{"formula": "SrTiTe3", "sg": "P63/mmc", "xc": "DFT (PBE)", "heat of formation [eV per atom]": -0.93}
{"formula": "LaY5Al2O12", "sg": "Cm, #8", "xc": "DFT (PBE)", "remark": "doubtful: it includes the strain energy of another functional's geometry", "heat of formation [eV per atom]": -3.40}